Crystal	Symmetry	System	Method	Remark	Result
CuAl2-type In2Cu	-	-	AM05	-	calculated energy band gap 0.0 eV
CaRuAs	P-6m2	-	HSE06	doubtful: it includes the strain energy of another functional's geometry	E_form -0.5 eV per atom
RbGeH3 (rubidium germyl)	P21/m	-	N12	-	compression modulus 9 GPa
cesium gold bromide (Cs3Au2Br)	Immm	-	vdW-DF3-opt2	-	lowest q = 0 optical phonon frequency ν_opt (minus sign if imaginary) 21.44 cm^-1
titanium germanide (TiGe)	Imm2	using the SnGe cell parameters	HSEsol	doubtful	calculated energy band gap 0.3 eV
LaYPd2Ga2 intermetallic	P-3m1	-	vdW-DF2	-	calculated energy band gap 0.0 eV
Ca1 In2 O1 S3	Cm	-	SevenNet-0 (machine-learned potential)	-	atomic volume 22 A^3/atom
copper gallium tin oxide (CuGaSn2O6)	R3	-	GGA-PBEsol	-	lowest q = 0 optical phonon frequency ν_opt (minus sign if imaginary) 82.59 cm^-1
SrPd intermetallic	R-3m	-	r²SCAN	-	E_form -0.5 eV per atom
Br2 O2 Sr2 Zn1	C2/m	-	r2SCAN+D3(BJ)-ATM	-	static dielectric constant κ 10
Pt3Cd intermetallic	R-3m	-	rSCAN	-	density of states within about 0.4 eV of the Fermi energy 0.796 states/eV per atom
scandium nickel silicide (Sc2Ni2Si)	Immm	-1.5% (001) biaxial strain	GGA-PBEsol	without LO-TO splitting	highest phonon wavenumber at q = 0 (without LO–TO splitting) 420 cm^-1
Li2BeSnSe4	I-4	-	GGA-PBEsol	-	static dielectric constant κ 9
RuB (ruthenium monoboride)	P-6m2	ε_biax = +3.6% in the (11-20) plane, all other strains zero	GGA-PBEsol	-	calculated energy band gap 0.0 eV
SiS2 (silicon(IV) sulfide)	Pna21	ε_biax = +1.5% in the (001) plane, all other strains zero	PET-OMAD-S (machine-learned potential)	-	lowest q = 0 optical phonon frequency ν_opt (minus sign if imaginary) 80.83 cm^-1
CaZnSi	P63/mmc	-	MS-PBEl	-	density of states within about 0.2 eV of the Fermi energy 0.214 states/eV per atom
full-Heusler MnFe2Si	-	+1.5% [001] uniaxial strain, lateral dimensions fixed	MS0	-	calculated energy band gap 0.0 eV
CaZnGa2Al	I-4m2	-1.5% biaxial strain in the (001) plane	r²SCAN	-	out-of-plane strain ε⊥ for the (001) orientation 0.624 %
HfMn2Cu2Zn intermetallic	Imm2	-	MACE-MPA-0 (machine-learned potential)	-	Debye temperature derived from elastic moduli 330.7 K
B2BrI5	Pm	at 8 GPa	HSE06+D3	-	lowest q = 0 optical phonon frequency ν_opt (minus sign if imaginary) 54.02 cm^-1
V2Ru3Zn	P4/mmm	-	GGA-PBEsol	-	electrical resistivity at 300 K 36 μΩ-cm
TeSe2	C2	-	r2SCAN+D3(BJ)	-	atomic volume 29 A^3/atom
scandium tungsten oxide (Sc6WO12)	R-3	-	GGA-PBEsol	-	lowest q = 0 optical phonon frequency ν_opt (minus sign if imaginary) 132.8 cm^-1
InBF4 (indium(I) tetrafluoroborate)	I-42m	-	HSE06	-	mass density 3.022 g/cm^3; average nearest-neighbor distance ⟨dNN⟩ 1.652 angstrom; a-axis length 5.535 angstrom; c 7.232 angstrom; average In-site bond length (8 nearest neighbors) 2.956 angstrom